Calculated properties

crystal	system	method	remark	indium-115 quadrupolar coupling C_Q [MHz]	electric field gradient asymmetry parameter
amorphous InGaZnO_x (In/Ga/Zn molar ratio 10/1/1)	In atom (bonded to 6 O at 2.06 to 2.29 Å) (the higher in coupling of 2 such), defect-free, melt-quenched sample 5	r²SCAN	such values missed their lab check, which had only other elements; a learned potential made the glass	181	0.67